Relaxed structures from a DFT study of an Al vacancy near the interface of pseudomorphic Al0.25Ga0.75N on GaN(0001)

They can include metastable forms and reference structures, such as a clean host or a free molecule. Learned potentials proposed many of the starting structures, and made any amorphous part.

A periodic cell (Al19Ga140N160, charge +4, net moment 1 μB), relaxed in r2SCAN:
319
Lattice="12.7344 0 0 0 11.0283 0 0 0 25.7721" pbc="T T T"
N 3.179 1.833 0.674
N 6.362 1.838 0.713
N 9.544 1.835 0.668
N 12.728 1.835 0.721
N 1.584 4.589 0.721
N 4.774 4.588 0.714
N 7.949 4.588 0.712
N 11.135 4.588 0.715
N 3.179 7.348 0.721
N 6.364 7.345 0.671
N 9.542 7.347 0.716
N 12.728 7.347 0.675
N 1.587 10.103 0.721
N 4.769 10.104 0.719
N 7.955 10.105 0.719
N 11.134 10.103 0.721
Ga 4.766 0.918 1.349
Ga 7.959 0.919 1.348
Ga 11.13 0.918 1.349
Ga 3.179 3.665 1.349
Ga 9.544 3.665 1.349
Ga 4.777 6.431 1.35
Ga 11.141 6.431 1.349
Ga 6.363 9.179 1.349
Ga 1.592 0.918 1.35
Ga 6.362 3.671 1.363
Ga 12.727 3.672 1.361
Ga 1.581 6.432 1.351
Ga 7.948 6.429 1.351
Ga 3.179 9.187 1.361
Ga 9.545 9.184 1.361
Ga 12.729 9.18 1.351
N 1.589 0.922 3.3
N 4.771 0.922 3.3
N 7.956 0.922 3.3
N 11.134 0.922 3.3
N 3.18 3.676 3.3
N 6.363 3.678 3.309
N 9.544 3.675 3.301
N 12.728 3.678 3.308
N 1.585 6.436 3.3
N 4.774 6.435 3.301
N 7.952 6.434 3.302
N 11.138 6.435 3.3
N 3.179 9.192 3.307
N 6.363 9.188 3.3
N 9.545 9.19 3.308
N 12.729 9.19 3.301
Ga 3.178 1.84 3.94
Ga 6.362 1.839 3.94
Ga 9.545 1.84 3.943
Ga 12.728 1.838 3.937
Ga 1.587 4.597 3.936
Ga 4.769 4.597 3.94
Ga 7.954 4.597 3.942
Ga 11.135 4.597 3.939
Ga 3.178 7.354 3.937
Ga 6.362 7.354 3.943
Ga 9.544 7.353 3.939
Ga 12.728 7.354 3.94
Ga 1.585 10.112 3.938
Ga 4.771 10.112 3.937
Ga 7.952 10.112 3.936
Ga 11.137 10.112 3.937
N 3.182 1.845 5.893
N 6.365 1.846 5.896
N 9.548 1.846 5.899
N 12.733 1.844 5.892
N 1.59 4.602 5.891
N 4.774 4.602 5.896
N 7.957 4.602 5.9
N 11.138 4.601 5.896
N 3.181 7.36 5.891
N 6.366 7.36 5.899
N 9.547 7.359 5.896
N 12.732 7.359 5.893
N 1.59 10.117 5.892
N 4.774 10.117 5.891
N 7.956 10.118 5.892
N 11.14 10.117 5.892
Ga 1.591 0.926 6.523
Ga 4.773 0.926 6.522
Ga 7.957 0.926 6.523
Ga 11.144 0.926 6.522
Ga 0.001 3.682 6.52
Ga 3.181 3.682 6.521
Ga 6.365 3.683 6.527
Ga 9.549 3.683 6.528
Ga 1.591 6.44 6.52
Ga 4.772 6.442 6.52
Ga 7.958 6.44 6.527
Ga 11.143 6.441 6.52
Ga 0 9.198 6.522
Ga 3.183 9.199 6.523
Ga 6.365 9.202 6.523
Ga 9.549 9.2 6.522
N 1.593 0.932 8.483
N 4.775 0.933 8.482
N 7.958 0.93 8.485
N 11.144 0.931 8.483
N 0.001 3.687 8.482
N 3.181 3.686 8.481
N 6.367 3.689 8.499
N 9.548 3.688 8.499
N 1.592 6.446 8.478
N 4.771 6.449 8.48
N 7.958 6.445 8.497
N 11.144 6.446 8.481
N 0.001 9.203 8.48
N 3.185 9.207 8.485
N 6.365 9.21 8.485
N 9.549 9.207 8.486
Ga 0.004 1.849 9.105
Ga 3.184 1.849 9.108
Ga 6.364 1.843 9.102
Ga 9.552 1.841 9.1
Ga 1.592 4.61 9.102
Ga 4.763 4.613 9.096
Ga 7.958 4.609 9.108
Ga 11.15 4.611 9.096
Ga 0.004 7.367 9.101
Ga 3.179 7.369 9.104
Ga 6.358 7.373 9.092
Ga 9.558 7.37 9.095
Ga 1.591 10.124 9.107
Ga 4.772 10.128 9.112
Ga 7.957 10.124 9.11
Ga 11.148 10.122 9.104
N 6.368 1.847 11.078
N 9.552 1.84 11.075
N 0.006 1.852 11.073
N 3.192 1.852 11.075
N 1.594 4.616 11.067
N 4.76 4.621 11.066
N 7.96 4.615 11.126
N 11.152 4.615 11.07
N 0.003 7.369 11.064
N 3.181 7.374 11.068
N 6.359 7.383 11.061
N 9.562 7.377 11.069
N 1.592 10.129 11.072
N 4.777 10.14 11.085
N 7.957 10.134 11.084
N 11.152 10.125 11.072
Ga 6.324 3.679 11.636
Ga 9.588 3.67 11.639
Ga 7.956 6.499 11.632
Ga 1.6 0.934 11.698
Ga 4.776 0.942 11.716
Ga 7.955 0.938 11.706
Ga 11.157 0.928 11.691
Ga 0.014 3.689 11.679
Ga 3.173 3.689 11.692
Ga 1.594 6.453 11.693
Ga 4.766 6.461 11.685
Ga 11.155 6.455 11.685
Ga 0.009 9.203 11.693
Ga 3.182 9.212 11.687
Ga 6.361 9.219 11.695
Ga 9.558 9.22 11.679
N 0.001 3.691 13.641
N 4.805 6.486 13.649
N 3.192 9.224 13.647
N 9.551 9.215 13.644
N 1.635 0.957 13.671
N 4.782 0.987 13.72
N 7.978 0.971 13.707
N 11.118 0.953 13.666
N 3.179 3.655 13.656
N 6.346 3.71 13.651
N 9.561 3.651 13.68
N 1.566 6.471 13.665
N 7.93 6.494 13.67
N 11.175 6.467 13.665
N 0.007 9.169 13.665
N 6.367 9.182 13.672
Ga 7.961 4.625 13.84
Al 9.563 1.835 14.249
Ga 11.164 4.62 14.247
Al 6.345 7.383 14.237
Ga 9.573 7.381 14.242
Ga 0.013 1.852 14.262
Al 3.188 1.865 14.268
Ga 6.388 1.911 14.306
Ga 1.598 4.617 14.263
Ga 4.747 4.64 14.27
Al 0.01 7.37 14.256
Ga 3.18 7.383 14.267
Ga 1.595 10.13 14.271
Ga 4.777 10.143 14.273
Ga 7.956 10.124 14.259
Ga 11.159 10.122 14.256
N 6.338 7.383 16.148
N 9.57 1.804 16.158
N 0.005 1.884 16.233
N 3.189 1.859 16.175
N 1.541 4.598 16.229
N 11.172 4.588 16.223
N 4.603 4.712 16.162
N 3.169 7.438 16.233
N 9.562 7.392 16.219
N 12.726 7.354 16.159
N 1.618 10.112 16.237
N 4.748 10.149 16.246
N 7.989 10.085 16.236
N 11.128 10.084 16.225
N 6.421 2 16.418
Ga 1.599 0.929 16.848
Ga 11.207 0.874 16.849
Al 0.038 3.676 16.833
Ga 3.166 3.687 16.828
Ga 1.589 6.452 16.83
Ga 4.743 6.46 16.831
Ga 0.019 9.178 16.842
Al 3.172 9.222 16.836
Al 9.585 9.216 16.835
Ga 8.061 0.849 16.899
Ga 4.713 0.947 16.908
Ga 9.845 3.479 16.937
Ga 11.167 6.445 16.855
Ga 7.93 6.8 16.923
Ga 6.331 9.244 16.856
N 6.8 3.195 17.05
N 6.647 3.319 18.307
N 12.72 3.659 18.721
N 3.17 9.188 18.727
N 9.554 9.154 18.719
N 1.617 0.935 18.801
N 4.705 0.894 18.833
N 8.023 0.868 18.817
N 11.112 0.918 18.795
N 3.165 3.615 18.792
N 9.575 3.605 18.793
N 1.552 6.44 18.792
N 7.907 6.425 18.766
N 11.175 6.435 18.797
N 4.796 6.452 18.79
N 6.36 9.126 18.8
N 12.732 9.142 18.796
Ga 7.999 4.579 19.339
Ga 6.354 1.663 19.427
Al 3.16 1.817 19.442
Al 9.565 1.782 19.449
Ga 12.733 1.828 19.429
Ga 1.536 4.591 19.422
Ga 11.179 4.597 19.446
Al 6.336 7.341 19.437
Ga 9.586 7.347 19.439
Al 0.001 7.35 19.416
Ga 3.134 7.388 19.422
Ga 7.975 10.036 19.442
Ga 1.583 10.106 19.423
Ga 4.744 10.06 19.444
Ga 11.144 10.084 19.426
Ga 4.505 4.727 19.492
N 3.171 1.825 21.31
N 9.546 1.82 21.304
N 6.359 1.861 21.33
N 7.895 4.545 21.268
N 4.795 4.563 21.345
N 6.36 7.336 21.296
N 12.725 7.338 21.294
N 12.724 1.863 21.369
N 1.547 4.563 21.363
N 11.162 4.563 21.369
N 3.175 7.377 21.363
N 9.537 7.367 21.362
N 1.616 10.078 21.367
N 4.737 10.071 21.377
N 7.985 10.068 21.372
N 11.099 10.073 21.366
Ga 1.583 0.904 21.998
Ga 4.75 0.904 21.995
Ga 7.965 0.902 21.993
Ga 11.136 0.902 21.999
Ga 3.149 3.637 22.009
Ga 9.538 3.649 21.976
Al 6.358 3.654 21.958
Al 12.723 3.658 21.996
Ga 1.571 6.427 21.994
Ga 4.774 6.448 22.006
Ga 7.939 6.414 21.974
Ga 11.148 6.426 21.998
Al 3.169 9.18 21.997
Ga 6.361 9.17 22.003
Al 9.546 9.174 21.996
Ga 12.728 9.168 21.992
N 6.359 3.666 23.836
N 1.618 0.93 23.936
N 4.736 0.93 23.929
N 7.982 0.929 23.926
N 11.099 0.928 23.935
N 3.176 3.628 23.935
N 9.534 3.629 23.912
N 12.725 3.667 23.872
N 1.549 6.444 23.933
N 4.802 6.441 23.932
N 7.915 6.432 23.911
N 11.169 6.443 23.932
N 6.361 9.136 23.936
N 12.726 9.14 23.933
N 3.176 9.18 23.874
N 9.542 9.176 23.872
Ga 6.359 1.836 24.545
Al 9.542 1.829 24.55
Ga 4.775 4.581 24.547
Ga 7.943 4.579 24.545
Ga 11.135 4.583 24.546
Ga 9.541 7.343 24.547
Al 3.175 1.826 24.558
Ga 12.726 1.833 24.553
Ga 1.575 4.586 24.554
Ga 3.172 7.349 24.554
Al 6.363 7.339 24.555
Al 12.726 7.345 24.558
Ga 1.587 10.097 24.552
Ga 4.764 10.096 24.551
Ga 7.957 10.095 24.552
Ga 11.131 10.095 24.552

A periodic cell (Al19Ga140N160, charge +3), relaxed in r2SCAN:
319
Lattice="12.7344 0 0 0 11.0283 0 0 0 25.7721" pbc="T T T"
N 3.179 1.833 0.672
N 6.362 1.838 0.712
N 9.543 1.835 0.667
N 12.727 1.835 0.72
N 1.584 4.589 0.719
N 4.773 4.588 0.712
N 7.949 4.588 0.711
N 11.135 4.588 0.714
N 3.179 7.348 0.718
N 6.363 7.345 0.669
N 9.541 7.347 0.715
N 12.727 7.347 0.673
N 1.587 10.103 0.72
N 4.769 10.104 0.718
N 7.955 10.104 0.718
N 11.134 10.103 0.72
Ga 4.765 0.918 1.35
Ga 7.958 0.919 1.349
Ga 11.129 0.918 1.35
Ga 3.178 3.665 1.35
Ga 11.14 6.431 1.349
Ga 6.362 9.178 1.349
Ga 1.591 0.918 1.351
Ga 6.361 3.671 1.364
Ga 9.543 3.665 1.35
Ga 12.726 3.672 1.362
Ga 1.58 6.432 1.351
Ga 4.776 6.431 1.35
Ga 7.947 6.43 1.352
Ga 3.178 9.186 1.362
Ga 9.544 9.184 1.362
Ga 12.728 9.18 1.352
N 1.589 0.922 3.3
N 4.771 0.922 3.299
N 7.956 0.922 3.3
N 11.134 0.922 3.3
N 3.18 3.676 3.299
N 6.363 3.678 3.308
N 9.544 3.675 3.3
N 12.728 3.678 3.307
N 1.585 6.436 3.3
N 4.774 6.435 3.3
N 7.952 6.434 3.302
N 11.138 6.435 3.3
N 3.179 9.192 3.307
N 6.363 9.188 3.299
N 9.546 9.19 3.308
N 12.729 9.19 3.301
Ga 3.179 1.84 3.939
Ga 6.363 1.839 3.939
Ga 9.546 1.84 3.942
Ga 12.73 1.838 3.936
Ga 1.588 4.597 3.935
Ga 4.77 4.597 3.938
Ga 7.955 4.597 3.941
Ga 11.136 4.597 3.938
Ga 3.179 7.354 3.936
Ga 6.363 7.354 3.942
Ga 9.546 7.353 3.938
Ga 12.73 7.354 3.939
Ga 1.587 10.112 3.937
Ga 4.772 10.112 3.936
Ga 7.954 10.111 3.936
Ga 11.139 10.112 3.937
N 3.181 1.845 5.893
N 6.364 1.846 5.896
N 9.548 1.846 5.899
N 12.732 1.844 5.892
N 1.589 4.602 5.89
N 4.773 4.602 5.896
N 7.956 4.602 5.9
N 11.138 4.601 5.896
N 3.181 7.361 5.891
N 6.366 7.361 5.899
N 9.547 7.359 5.897
N 12.732 7.36 5.893
N 1.589 10.117 5.892
N 4.773 10.117 5.891
N 7.955 10.118 5.893
N 11.14 10.117 5.893
Ga 1.59 0.926 6.522
Ga 4.771 0.926 6.521
Ga 7.955 0.926 6.521
Ga 11.142 0.926 6.521
Ga -0.001 3.683 6.519
Ga 3.179 3.682 6.52
Ga 6.364 3.684 6.525
Ga 9.547 3.684 6.527
Ga 1.59 6.441 6.519
Ga 4.77 6.442 6.519
Ga 7.956 6.441 6.525
Ga 11.141 6.441 6.519
Ga 3.181 9.199 6.521
Ga 6.363 9.202 6.522
Ga 9.548 9.201 6.52
Ga 12.733 9.199 6.52
N 1.593 0.933 8.483
N 4.774 0.933 8.482
N 7.957 0.931 8.486
N 11.143 0.932 8.484
N 0 3.688 8.482
N 3.18 3.686 8.48
N 6.366 3.69 8.498
N 9.547 3.688 8.499
N 1.592 6.446 8.478
N 4.771 6.449 8.479
N 7.957 6.446 8.496
N 11.143 6.447 8.482
N 0.001 9.204 8.481
N 3.184 9.207 8.485
N 6.364 9.21 8.486
N 9.548 9.207 8.487
Ga 0.003 1.85 9.105
Ga 6.364 1.844 9.102
Ga 9.55 1.841 9.1
Ga 3.184 1.85 9.109
Ga 1.593 4.611 9.103
Ga 4.763 4.614 9.097
Ga 7.956 4.609 9.108
Ga 11.149 4.611 9.096
Ga 0.004 7.367 9.101
Ga 3.179 7.369 9.104
Ga 6.357 7.373 9.093
Ga 9.557 7.37 9.095
Ga 1.591 10.125 9.107
Ga 4.772 10.129 9.112
Ga 7.956 10.125 9.11
Ga 11.147 10.122 9.104
N 6.367 1.848 11.077
N 9.551 1.841 11.077
N 0.005 1.852 11.073
N 3.192 1.853 11.075
N 1.594 4.617 11.067
N 4.759 4.622 11.063
N 7.958 4.615 11.123
N 11.15 4.616 11.071
N 0.003 7.369 11.065
N 3.181 7.374 11.068
N 6.357 7.383 11.061
N 9.561 7.377 11.07
N 1.591 10.13 11.073
N 4.776 10.141 11.085
N 7.956 10.136 11.085
N 11.15 10.126 11.073
Ga 6.32 3.681 11.643
Ga 9.584 3.672 11.641
Ga 7.954 6.497 11.634
Ga 1.6 0.936 11.699
Ga 4.776 0.944 11.719
Ga 7.952 0.94 11.71
Ga 11.156 0.93 11.693
Ga 0.014 3.691 11.681
Ga 3.174 3.692 11.7
Ga 1.594 6.453 11.696
Ga 4.765 6.458 11.693
Ga 11.155 6.456 11.686
Ga 0.008 9.204 11.694
Ga 3.182 9.211 11.69
Ga 6.36 9.219 11.697
Ga 9.556 9.221 11.68
N 0 3.693 13.641
N 6.341 3.712 13.647
N 4.805 6.486 13.649
N 3.192 9.225 13.648
N 9.55 9.215 13.646
N 1.634 0.957 13.672
N 4.782 0.989 13.722
N 7.975 0.973 13.71
N 11.117 0.954 13.668
N 3.179 3.656 13.656
N 9.558 3.653 13.682
N 1.565 6.472 13.666
N 7.929 6.494 13.671
N 11.174 6.468 13.666
N 0.006 9.17 13.666
N 6.366 9.183 13.673
Ga 7.953 4.624 13.847
Ga 11.163 4.62 14.248
Al 6.34 7.382 14.24
Ga 9.57 7.381 14.243
Al 9.56 1.836 14.251
Ga 0.013 1.854 14.263
Al 3.188 1.871 14.271
Ga 6.384 1.92 14.316
Ga 1.601 4.616 14.27
Ga 4.742 4.643 14.322
Al 0.011 7.37 14.258
Ga 3.184 7.382 14.274
Ga 1.596 10.132 14.274
Ga 4.775 10.146 14.275
Ga 7.954 10.126 14.263
Ga 11.157 10.123 14.258
N 6.335 7.387 16.148
N 9.569 1.803 16.16
N 0.003 1.885 16.234
N 3.187 1.863 16.175
N 1.537 4.597 16.232
N 11.168 4.588 16.224
N 4.685 4.667 16.196
N 3.17 7.443 16.236
N 9.559 7.391 16.221
N 12.724 7.355 16.16
N 1.617 10.116 16.239
N 7.987 10.087 16.239
N 11.126 10.084 16.227
N 4.747 10.154 16.247
N 6.427 1.998 16.426
Ga 1.603 0.936 16.846
Ga 11.205 0.875 16.849
Al 0.04 3.678 16.833
Ga 3.202 3.713 16.809
Ga 1.595 6.45 16.825
Ga 4.739 6.417 16.814
Ga 0.02 9.179 16.841
Al 3.172 9.22 16.834
Al 9.581 9.216 16.835
Ga 8.053 0.854 16.899
Ga 4.715 0.958 16.904
Ga 9.837 3.481 16.937
Ga 11.167 6.445 16.854
Ga 7.922 6.796 16.92
Ga 6.327 9.24 16.854
N 6.8 3.209 17.061
N 6.653 3.319 18.324
N 12.72 3.659 18.722
N 3.17 9.189 18.727
N 9.554 9.152 18.72
N 1.617 0.935 18.802
N 4.706 0.895 18.832
N 8.025 0.863 18.821
N 11.112 0.916 18.796
N 3.164 3.616 18.79
N 9.578 3.603 18.795
N 1.551 6.441 18.792
N 7.907 6.422 18.765
N 11.175 6.434 18.797
N 4.795 6.452 18.789
N 6.36 9.126 18.801
N 12.732 9.141 18.796
Ga 7.994 4.573 19.335
Ga 6.355 1.664 19.424
Ga 0 1.829 19.427
Al 3.161 1.821 19.436
Al 9.565 1.781 19.448
Ga 1.542 4.589 19.415
Ga 11.18 4.595 19.444
Al 0.003 7.349 19.414
Al 6.332 7.339 19.431
Ga 9.584 7.344 19.436
Ga 3.139 7.384 19.415
Ga 7.975 10.034 19.44
Ga 1.585 10.106 19.421
Ga 4.744 10.061 19.44
Ga 11.144 10.082 19.425
Ga 4.516 4.721 19.476
N 3.172 1.824 21.307
N 9.546 1.819 21.304
N 6.361 1.859 21.331
N 7.897 4.544 21.268
N 4.798 4.56 21.338
N 6.361 7.335 21.293
N 12.725 7.338 21.293
N 12.724 1.863 21.368
N 1.547 4.563 21.361
N 11.163 4.562 21.369
N 3.175 7.377 21.361
N 9.538 7.366 21.361
N 1.616 10.078 21.366
N 4.737 10.07 21.376
N 7.986 10.066 21.373
N 11.099 10.072 21.366
Ga 1.584 0.904 21.996
Ga 4.75 0.904 21.992
Ga 7.965 0.9 21.992
Ga 11.136 0.902 21.998
Ga 3.152 3.639 22.002
Ga 9.538 3.649 21.974
Al 6.358 3.653 21.956
Al 12.725 3.658 21.994
Ga 1.573 6.426 21.991
Ga 4.774 6.445 22
Ga 7.939 6.412 21.972
Ga 11.148 6.426 21.996
Al 3.17 9.179 21.994
Ga 6.361 9.168 22
Al 9.546 9.172 21.995
Ga 12.728 9.168 21.99
N 6.359 3.666 23.835
N 1.618 0.929 23.935
N 4.736 0.93 23.927
N 7.983 0.928 23.925
N 11.1 0.928 23.934
N 3.177 3.628 23.931
N 9.534 3.628 23.912
N 12.725 3.666 23.87
N 1.549 6.443 23.93
N 4.803 6.44 23.928
N 7.915 6.431 23.91
N 11.169 6.443 23.931
N 6.361 9.136 23.934
N 12.726 9.14 23.931
N 3.176 9.18 23.872
N 9.543 9.176 23.871
Ga 6.36 1.835 24.545
Ga 4.776 4.58 24.546
Ga 7.943 4.579 24.545
Ga 11.136 4.582 24.546
Ga 9.541 7.343 24.547
Al 3.176 1.826 24.557
Al 9.542 1.829 24.55
Ga 12.727 1.833 24.553
Ga 1.576 4.586 24.553
Ga 3.173 7.348 24.552
Al 6.363 7.338 24.554
Al 12.727 7.344 24.557
Ga 1.587 10.097 24.552
Ga 4.764 10.095 24.551
Ga 7.957 10.095 24.552
Ga 11.132 10.095 24.553

A periodic cell (Al19Ga140N160, charge +4, net moment 1 μB), relaxed in r2SCAN:
319
Lattice="12.7344 0 0 0 11.0283 0 0 0 25.7721" pbc="T T T"
N 3.183 1.848 0.668
N 9.545 1.848 0.668
N 12.731 1.848 0.721
N 6.364 1.851 0.716
N 1.589 4.602 0.718
N 4.776 4.602 0.715
N 7.952 4.602 0.715
N 11.139 4.602 0.718
N 3.182 7.363 0.72
N 6.364 7.362 0.673
N 9.546 7.363 0.72
N 12.731 7.361 0.676
N 1.591 10.118 0.722
N 4.771 10.122 0.719
N 7.957 10.122 0.718
N 11.138 10.118 0.722
Ga 1.595 0.932 1.351
Ga 4.767 0.933 1.354
Ga 7.961 0.933 1.354
Ga 11.132 0.932 1.351
Ga 3.181 3.678 1.351
Ga 6.364 3.685 1.366
Ga 9.546 3.678 1.351
Ga 12.731 3.685 1.362
Ga 1.583 6.445 1.351
Ga 4.778 6.444 1.352
Ga 7.95 6.444 1.352
Ga 11.144 6.445 1.351
Ga 3.181 9.2 1.363
Ga 6.364 9.194 1.35
Ga 9.547 9.2 1.363
Ga 12.731 9.192 1.353
N 1.591 0.925 3.303
N 4.771 0.925 3.306
N 7.956 0.925 3.306
N 11.136 0.925 3.303
N 3.181 3.678 3.304
N 6.364 3.679 3.313
N 9.546 3.678 3.304
N 12.731 3.681 3.309
N 1.586 6.438 3.302
N 4.774 6.437 3.303
N 7.953 6.437 3.303
N 11.141 6.438 3.303
N 3.181 9.194 3.311
N 6.364 9.193 3.303
N 9.546 9.194 3.311
N 12.731 9.192 3.304
Ga 3.18 1.842 3.942
Ga 6.364 1.841 3.941
Ga 9.547 1.842 3.942
Ga 12.731 1.842 3.936
Ga 1.589 4.6 3.936
Ga 4.771 4.599 3.939
Ga 7.956 4.599 3.939
Ga 11.139 4.6 3.936
Ga 3.179 7.354 3.936
Ga 6.364 7.355 3.938
Ga 9.548 7.354 3.936
Ga 12.731 7.355 3.941
Ga 1.587 10.114 3.936
Ga 4.772 10.114 3.938
Ga 7.955 10.114 3.938
Ga 11.14 10.114 3.936
N 3.18 1.837 5.903
N 6.364 1.836 5.907
N 9.546 1.837 5.903
N 12.731 1.838 5.897
N 1.587 4.594 5.896
N 4.772 4.594 5.902
N 7.954 4.594 5.902
N 11.14 4.594 5.896
N 3.179 7.349 5.896
N 9.548 7.349 5.896
N 6.364 7.351 5.897
N 12.731 7.35 5.899
N 1.587 10.109 5.896
N 4.771 10.109 5.902
N 7.956 10.109 5.902
N 11.14 10.109 5.896
Ga 1.585 0.917 6.518
Ga 4.77 0.917 6.523
Ga 7.957 0.917 6.523
Ga 11.141 0.917 6.519
Ga 3.176 3.676 6.517
Ga 6.363 3.675 6.523
Ga 9.55 3.676 6.517
Ga 12.73 3.675 6.522
Ga 1.587 6.431 6.521
Ga 4.771 6.434 6.518
Ga 7.956 6.434 6.518
Ga 11.139 6.431 6.522
Ga 3.176 9.186 6.517
Ga 6.363 9.187 6.516
Ga 9.551 9.186 6.517
Ga 12.73 9.188 6.519
N 1.585 0.913 8.488
N 4.769 0.913 8.504
N 7.957 0.913 8.504
N 11.141 0.913 8.488
N 3.175 3.673 8.487
N 6.363 3.668 8.508
N 9.55 3.673 8.487
N 12.73 3.671 8.494
N 1.587 6.425 8.491
N 4.771 6.43 8.487
N 7.955 6.43 8.487
N 11.139 6.425 8.491
N 3.175 9.18 8.488
N 6.363 9.178 8.487
N 9.551 9.18 8.488
N 12.73 9.184 8.486
Ga 3.168 1.839 9.092
Ga 6.363 1.827 9.097
Ga 9.559 1.839 9.092
Ga 12.73 1.833 9.105
Ga 1.586 4.591 9.11
Ga 4.76 4.596 9.091
Ga 7.966 4.596 9.091
Ga 11.14 4.591 9.11
Ga 3.177 7.342 9.105
Ga 6.363 7.34 9.103
Ga 9.55 7.342 9.105
Ga 12.73 7.346 9.102
Ga 1.584 10.103 9.101
Ga 4.768 10.09 9.088
Ga 7.958 10.09 9.088
Ga 11.142 10.103 9.102
N 3.165 1.842 11.076
N 6.363 1.816 11.135
N 9.561 1.842 11.076
N 12.73 1.831 11.082
N 1.593 4.584 11.091
N 4.76 4.595 11.075
N 7.966 4.595 11.075
N 11.133 4.584 11.091
N 3.18 7.331 11.084
N 6.363 7.333 11.085
N 9.546 7.332 11.084
N 12.73 7.342 11.073
N 1.585 10.102 11.077
N 4.768 10.08 11.069
N 7.959 10.08 11.069
N 11.141 10.102 11.077
Ga 4.721 0.878 11.619
Ga 8.005 0.878 11.619
Ga 6.363 3.706 11.604
Ga 1.578 0.907 11.691
Ga 11.149 0.907 11.691
Ga 3.18 3.676 11.704
Ga 9.545 3.676 11.704
Ga 12.73 3.669 11.692
Ga 1.58 6.423 11.697
Ga 4.769 6.426 11.702
Ga 7.957 6.426 11.702
Ga 11.146 6.423 11.697
Ga 3.165 9.167 11.678
Ga 6.363 9.17 11.68
Ga 9.561 9.168 11.678
Ga 12.73 9.176 11.693
N 6.363 3.65 13.622
N 3.176 9.166 13.647
N 9.549 9.166 13.647
N 1.623 0.93 13.673
N 4.72 0.902 13.665
N 8.006 0.902 13.665
N 11.103 0.93 13.673
N 3.217 3.645 13.719
N 9.509 3.645 13.719
N 12.73 3.673 13.663
N 1.556 6.436 13.675
N 4.813 6.416 13.707
N 7.914 6.416 13.707
N 11.17 6.437 13.675
N 6.363 9.141 13.665
N 12.73 9.144 13.671
Ga 6.363 1.789 13.772
Al 3.172 1.835 14.244
Al 9.554 1.835 14.244
Ga 4.765 10.067 14.241
Ga 7.961 10.068 14.241
Ga 12.73 1.832 14.256
Ga 1.593 4.592 14.279
Ga 4.826 4.57 14.275
Ga 7.9 4.57 14.276
Ga 11.133 4.593 14.28
Ga 3.173 7.325 14.265
Al 6.363 7.346 14.265
Ga 9.554 7.326 14.265
Al 12.731 7.341 14.263
Ga 1.583 10.096 14.263
Ga 11.143 10.096 14.263
N 3.189 1.852 16.151
N 9.539 1.852 16.151
N 12.731 1.883 16.225
N 3.192 7.343 16.235
N 9.535 7.343 16.235
N 12.731 7.333 16.166
N 6.364 7.394 16.166
N 1.623 10.085 16.234
N 4.735 10.058 16.218
N 7.992 10.058 16.219
N 11.104 10.085 16.234
N 1.613 4.559 16.25
N 11.114 4.56 16.25
N 5.115 4.54 16.384
N 7.612 4.541 16.384
Al 12.731 3.679 16.844
Al 3.143 9.135 16.839
Al 9.584 9.135 16.839
Ga 12.731 9.165 16.848
Ga 4.431 0.719 16.946
Ga 8.296 0.719 16.946
Ga 1.537 0.906 16.85
Ga 11.19 0.906 16.85
Ga 3.211 3.642 16.898
Ga 9.516 3.642 16.898
Ga 1.578 6.422 16.858
Ga 11.149 6.423 16.858
Ga 4.811 6.517 16.885
Ga 7.917 6.517 16.885
Ga 6.364 9.199 16.872
N 6.364 4.093 16.987
N 6.364 3.841 18.399
N 12.731 3.69 18.725
N 3.183 9.213 18.72
N 9.544 9.213 18.72
N 1.627 0.956 18.789
N 4.736 0.963 18.776
N 7.992 0.963 18.776
N 11.101 0.956 18.789
N 3.188 3.657 18.808
N 9.539 3.657 18.808
N 1.556 6.468 18.801
N 4.806 6.502 18.806
N 7.922 6.502 18.806
N 11.172 6.468 18.802
N 6.364 9.179 18.805
N 12.731 9.167 18.795
Ga 6.364 1.849 19.332
Al 3.153 1.87 19.445
Al 9.575 1.871 19.445
Ga 12.731 1.865 19.431
Ga 1.565 4.618 19.432
Ga 11.163 4.618 19.432
Ga 4.732 4.664 19.395
Ga 7.996 4.665 19.395
Ga 3.157 7.387 19.439
Al 6.364 7.384 19.448
Ga 9.571 7.387 19.439
Al 12.731 7.37 19.423
Ga 1.587 10.12 19.428
Ga 11.141 10.119 19.428
Ga 4.763 10.084 19.456
Ga 7.964 10.085 19.456
N 3.179 1.855 21.297
N 6.364 1.925 21.262
N 9.549 1.855 21.297
N 4.819 4.594 21.316
N 7.91 4.593 21.316
N 6.364 7.38 21.307
N 12.732 7.368 21.297
N 12.731 1.891 21.364
N 1.558 4.592 21.364
N 11.17 4.592 21.364
N 3.181 7.41 21.369
N 9.547 7.41 21.369
N 1.622 10.107 21.363
N 4.741 10.116 21.37
N 7.987 10.116 21.37
N 11.106 10.107 21.363
Ga 1.59 0.934 21.999
Ga 11.138 0.934 21.999
Ga 4.766 0.953 21.978
Ga 7.962 0.953 21.978
Ga 3.18 3.688 21.986
Al 6.364 3.703 21.967
Ga 9.548 3.688 21.986
Al 12.731 3.69 21.994
Ga 1.578 6.455 21.998
Ga 4.78 6.461 21.992
Ga 7.948 6.461 21.992
Ga 11.15 6.455 21.998
Al 3.174 9.209 22
Ga 6.364 9.204 22.012
Al 9.554 9.209 22
Ga 12.731 9.195 21.995
N 6.364 3.688 23.841
N 1.625 0.953 23.932
N 4.747 0.96 23.911
N 7.981 0.96 23.911
N 11.103 0.953 23.932
N 3.186 3.653 23.92
N 9.542 3.653 23.92
N 12.731 3.689 23.87
N 1.555 6.467 23.933
N 4.808 6.463 23.924
N 7.92 6.463 23.924
N 11.173 6.467 23.933
N 3.182 9.206 23.873
N 6.364 9.166 23.938
N 9.546 9.206 23.873
N 12.731 9.165 23.933
Ga 4.779 4.604 24.549
Ga 7.949 4.604 24.549
Al 3.183 1.854 24.551
Ga 6.364 1.862 24.551
Al 9.545 1.854 24.551
Ga 12.731 1.857 24.555
Ga 1.585 4.606 24.551
Ga 11.143 4.606 24.551
Ga 3.18 7.37 24.553
Al 6.364 7.363 24.558
Ga 9.548 7.37 24.553
Al 12.731 7.366 24.56
Ga 1.592 10.12 24.556
Ga 4.768 10.125 24.552
Ga 7.961 10.125 24.552
Ga 11.136 10.12 24.556
